Calculations on TlPbTeCl in R3m with DSH yield a calculated Eg^dir of 1.473 eV. With MACE-MPA-0+D3(BJ) (machine-learned potential), we obtain for Ba2LaRuO6 in P-1 (under biaxial strain of +0.5% in the (100) plane) (remark: not the ground state) a strain-induced change in total energy of 0.430 meV/atom and a mean in-plane stress σ∥ (positive = tensile) of 0.868 GPa. Calculations on CuInSnTe3Se in P1 with LDA yield a calculated Eg^dir of 0.274 eV. With LDA, we obtain for HfZrN in P3m1 a calculated bandgap energy of 0.00 eV. Calculations on AlB2N3 in Imm2 (+2% biaxial strain in the (010) plane) with r²SCAN yield a strain-induced change in total energy of 11.68 meV/atom and a mean in-plane stress σ∥ (positive = tensile) of 13.03 GPa. With r²SCAN, we obtain for In4S2TeSe3 in P1 an electron effective mass of 0.17 m_0. With SCAN, we obtain for Ga4CO4 in I-4 a cell volume per atom of 12.9 Å^3/atom. Calculations on TiAgAl in P63/mmc with PBEsol yield a ΔHf of -0.20 eV per atom.